Q: What does RPBE//rev-vdW-DF2 give for CH3NC adsorbed on Si-terminated MnP-type RhSi(011) (axes b < a < c) (remark: the same calculation in rev-vdW-DF2 missed its lab check)?
A: The formation energy E_f with respect to gaseous CH4, NH3 and H2 is 3.72 eV.

Task: estimate the HSE06 hybrid DFT result for one added water molecule (whole or as two hydroxyls) in amorphous In-Ga-Zn oxide (In:Ga:Zn = 3:2:1) (at a site beside a void where it rests at charge 0 as two hydroxyls, with O bonded to Ga at 1.85 Å, In at 2.07 Å, and O bonded to Ga at 1.98 Å, In at 2.22 Å, In at 2.53 Å, Fermi level at the conduction band minimum, against water vapour) (remark: a learned potential made the glass; not checked against measurements, and a related check on crystals missed; without dispersion; one site in one model).
Answer: E_f (q = 0) -0.48 eV

Task: estimate the rev-vdW-DF2 result for CHCC* on Al-terminated RuAl(100) (remark: this method missed its lab check).
Answer: formation energy ΔEf with respect to gaseous CH4 and H2 4.81 eV

Q: What does RPBE//rev-vdW-DF2 give for adsorbed cyclo-C(CH3)CH2CH2CH2CH2 on the (111) surface of platinum (remark: the same calculation in rev-vdW-DF2 missed its lab check)?
A: The formation energy ΔEf with respect to gaseous CH4 and H2 is 5.95 eV.

Q: What does HISS give for near-interface O vacancy in Al2O3/GaN(0001) (depth 3.6 Å in a-Al2O3 from interface 1 with the Ga face (0001) of GaN, site with 3 Al neighbours, EF = EV(GaN), referenced to isolated O2 molecules) (remark: one site in one model; not checked against measurements)?
A: The E_f (q = +1) is 3.50 eV and the E_f (q = 0) is 6.69 eV.

Task: estimate the optB88-vdW//rev-vdW-DF2 result for Ir(C2H4)2Cp adsorbed on Al/Ir-terminated IrAl(110) (remark: the same calculation in rev-vdW-DF2 missed its lab check).
Answer: formation energy (against Ir(C2H4)2Cp(g)) -0.72 eV and formation energy relative to Ir(s), CH4(g) and H2(g) 10.03 eV

Q: What does HSE06 hybrid DFT give for interstitial F in amorphous In-Ga-Zn-O with an In:Ga:Zn atomic ratio of 2:1:3 (site occupied as fluoride at defect charge -1, Zn cations 2.08, 2.08 and 2.37 Å from F, electron chemical potential at the CBM, ½F2 reference state) (remark: a learned potential made the glass; not checked against measurements; one site in one model)?
A: The E_f (q = -1) is -2.73 eV.

Q: What does HSE06 (relaxed in HSE06) give for N_O in amorphous In-Ga oxide (In:Ga = 3:1) (O site, pre-defect bonds 1.84/1.98 Å to Ga and 2.24/2.43 Å to In, EF = EC, vs. ½N2 and ½O2) (remark: a learned potential made the glass; not checked against measurements, and a related check on crystals missed; one site in one model)?
A: The E_f (q = +1) is 4.67 eV, the E_f (q = 0) is 4.65 eV and the E_f (q = -1) is 4.06 eV.

Q: What does RPBE//rev-vdW-DF2 give for CH2NH2* on W(110) (remark: the same calculation in rev-vdW-DF2 missed its lab check)?
A: The formation energy E_f with respect to gaseous CH4, NH3 and H2 is 0.68 eV.

Task: estimate the HSE06 hybrid DFT result for nitrogen incorporated in place of oxygen in an amorphous oxide of In, Ga and Zn in the atomic ratio 2:1:1 (oxygen position formerly bound to gallium (1.87 Å) and indium (2.05, 2.14 Å), electron chemical potential at the CBM, atomic references ½N2 and ½O2) (remark: a learned potential made the glass; not checked against measurements, and a related check on crystals missed; a single hole may be bound too weakly; one site in one model).
Answer: E_f (q = 0) 4.57 eV

Q: What does r2SCAN+rVV10//rev-vdW-DF2 give for O(ads) on Ru(0001) with an existing CO coverage of 3.9 nm⁻² (in-plane cell area 1.02 nm²) (remark: the same calculation in rev-vdW-DF2 missed its lab check on clean surfaces)?
A: The formation energy ΔEf with respect to gaseous H2O and H2 is -0.60 eV and the shift in adsorption energy vs. the clean surface (positive if weaker) is 0.12 eV.

Q: What does HSE06 (relaxed in HSE06) give for one added water molecule (whole or as two hydroxyls) in amorphous InGaZnO4 (cooled at 3 K/ps) (at a site beside a void where it rests at charge 0 as two hydroxyls, with O bonded to Ga at 1.92 Å, Zn at 1.96 Å, and O bonded to Ga at 1.92 Å, Zn at 2.06 Å, In at 2.28 Å, Fermi level at the conduction band minimum, against water vapour) (remark: a learned potential made the glass; not checked against measurements, and a related check on crystals missed; without dispersion; one site in one model)?
A: The E_f (q = 0) is -1.29 eV.

Task: estimate the optB88-vdW//rev-vdW-DF2 result for SiH2N(CH3)2 adsorbed on Si-terminated NiSi2(111) (remark: the same calculation in rev-vdW-DF2 missed its lab check).
Answer: E_f (vs. CH4(g), NH3(g), SiH4(g), H2(g)) 0.48 eV

Q: What does DD-PBE0 give for interstitial F in amorphous Ga-Zn oxide (Ga:Zn = 5:1) (at a site where it rests at charge -1 as a fluoride ion, with F bonded to Ga at 1.87 Å, Fermi level at the conduction band minimum, against ½F2) (remark: a learned potential made the glass; not checked against measurements; one site in one model)?
A: The E_f (q = -1) is -4.19 eV.

Q: What does HISS give for H_i near the SiO2/Si-strained Si0.75Ge0.25(001) interface (5.6 Å into the amorphous SiO2 from interface 1, bonded to 1 O at charge +1, bonded to 1 Si at charge -1, Fermi level at the VBM of Si0.75Ge0.25, against H2 molecules) (remark: one site in one model; its depth differs with its charge; not checked against measurements)?
A: The E_f (q = -1) is 2.84 eV.

Q: What does rev-vdW-DF2 give for CH3C(C)OH adsorbed at the Ru/Si-terminated (110) face of CsCl-type RuSi (remark: this method missed its lab check)?
A: The formation energy E_f with respect to gaseous CH4, H2O and H2 is 3.10 eV.

Q: What does r2SCAN+rVV10//rev-vdW-DF2 give for CH3C(CH)CH2 adsorbed on the N/Ti-terminated TiN(100) surface (remark: the same calculation in rev-vdW-DF2 missed its lab check)?
A: The formation energy ΔEf with respect to gaseous CH4 and H2 is 4.58 eV.

Task: estimate the HISS result for interstitial H near the interface of HfO2/SiO2 on Si0.75Ge0.25(001) strained to Si (1.0 Å into the Si0.75Ge0.25 from interface 1, the upper (001) face of Si0.75Ge0.25 against SiO2, bonded to 2 Si at charge +1, bonded to 1 Si at charge -1, Fermi level at the VBM of Si0.75Ge0.25, against H2 molecules) (remark: one site in one model; probably a metastable form; not checked against measurements).
Answer: E_f (q = 0) 1.72 eV

Task: estimate the optB88-vdW//rev-vdW-DF2 result for Cp adsorbed on Mo(321) (remark: the same calculation in rev-vdW-DF2 missed its lab check).
Answer: formation energy ΔEf with respect to gaseous CH4 and H2 3.16 eV

Q: What does optB88-vdW//rev-vdW-DF2 give for CHC(O)O* on Ir(211) (remark: the same calculation in rev-vdW-DF2 missed its lab check)?
A: The formation energy E_f with respect to gaseous CH4, H2O and H2 is 2.33 eV.

Task: estimate the r2SCAN meta-GGA result for N_O in a-Ga2O3 (O site with O–Ga bonds of 1.85, 1.85 and 1.96 Å before defect formation, εF at the CBM, μ = ½E(N2) and ½E(O2)) (remark: a learned potential made the glass; not checked against measurements, and a related check on crystals missed; a single hole may be bound too weakly; one site in one model).
Answer: E_f (q = 0) 4.97 eV

Task: estimate the HSE06 (relaxed in HSE06) result for one added water molecule (whole or as two hydroxyls) in amorphous Ga-Zn oxide (Ga:Zn = 1:1) (at a site beside a void where it rests at charge 0 as two hydroxyls, with O bonded to Zn at 1.93 Å, Zn at 2.00 Å, Zn at 2.10 Å, and O bonded to Zn at 1.90 Å, Fermi level at the conduction band minimum, against water vapour) (remark: a learned potential made the glass; not checked against measurements, and a related check on crystals missed; without dispersion; one site in one model).
Answer: E_f (q = 0) -0.47 eV

Q: What does r2SCAN+rVV10//rev-vdW-DF2 give for C2H5* on Ni(111) (remark: the same calculation in rev-vdW-DF2 missed its lab check)?
A: The formation energy ΔEf with respect to gaseous CH4 and H2 is 1.05 eV.

Q: What does optB88-vdW//rev-vdW-DF2 give for ZrBr2 adsorbed on Si-terminated ZrSi2(021) (axes c < a < b) (remark: the same calculation in rev-vdW-DF2 missed its lab check)?
A: The formation energy relative to Zr(s), HBr(g) and H2(g) is -4.73 eV.